amorphous-phase InGaZnO$_4$, O atom (neighbours Zn at 1.87 Å (which has 4 O), Zn at 1.87 Å (3 O), In at 2.05 Å (5 O); 2.54 Å from the defect) at an O vacancy (charge +2; the missing O was bonded to 1 In, 1 Ga and 1 Zn; nearest metals In at 2.1 Å, Zn at 2.2 Å, Ga at 2.4 Å, Zn at 2.9 Å and Zn at 3.0 Å)
functional: LAK with a full core hole on r2SCAN geometries
remark: such values missed their lab check; a learned potential made the glass
O K-edge onset energy relative to that of the same atom in the defect-free cell: -0.13 eV
ΔE$_{centroid}$ (O K-edge XAS, relative to the same atom without the defect): 0.00 eV